| formula | symmetry | case | theory | remark | highest optical phonon frequency at Γ [1/cm] |
|---|---|---|---|---|---|
| tetragonal ordered In0.8Al0.2N | #119 | - | PET-OMAD-S (machine-learned potential) | without LO-TO splitting | 638 |
| orthorhombic calcium niobium nitride (Ca3NbN3) | #63 | - | r2SCAN | without LO-TO splitting | 772 |
| TaTe4 | P4/mcc | - | vdW-DF3-opt1 | without LO-TO splitting | 178 |
| monoclinic LuScGe2O7 | #5 | in the LaScGe2O7 lattice | HSE06 | without LO-TO splitting | 908 |
| rhombohedral Ga2Al2BAs5 | #160 | (10-10) biaxial strain, ε_∥ = +1.5%, ε_⊥ = 0 | PBEsol | without LO-TO splitting | 605 |
| CsCl-type NiMn | - | - | r2SCAN | without LO-TO splitting | 262 |
| orthorhombic Pd2Cd5Ag intermetallic | #65 | - | HSE06 | without LO-TO splitting | 166 |
| cubic ScPdNiIn intermetallic | #216 | - | PBEsol | without LO-TO splitting | 227 |